First-principles data

Crystal & Symmetry & Method & Energy of formation [eV/atom] \\
\hline
BaSr3Mg2AsP3 & Cm & r2SCAN meta-GGA & -1.22 \\